At the HSE06 level, tetragonal Ba2SeH2 in I4/mmm, No. 139 (+1% isotropic strain within the (100) plane) (remark: without LO-TO splitting) shows a maximum zone-center phonon frequency (no LO-TO splitting) of 842 cm⁻¹.

According to PBEsol, La3C2 in P-3m1 (remark: without LO-TO splitting) has a maximum zone-center phonon frequency (no LO-TO splitting) of 459 cm⁻¹.

According to r2SCAN, orthorhombic La2PtCu in Amm2, No. 38 (-2.4% isotropic strain within the (100) plane) (remark: without LO-TO splitting) has a maximum zone-center phonon frequency (no LO-TO splitting) of 138 cm⁻¹.

At the PBEsol level, tetragonal CoRh2Pt in I-4m2, No. 119 (remark: without LO-TO splitting) shows a maximum zone-center phonon frequency (no LO-TO splitting) of 237 cm⁻¹.